Computed values

When triclinic C8H6IN (P-1, no. 2) is calculated with PET-OMAD-S+D3(BJ) (machine-learned potential) (remark: without LO-TO splitting), the highest zone-center phonon frequency is 3110 cm-1. We ran PET-OMat-S (machine-learned potential) on orthorhombic CuPtNi2Al2 (Amm2, no. 38) (remark: without LO-TO splitting) and found that its highest zone-center phonon frequency is 344 cm-1.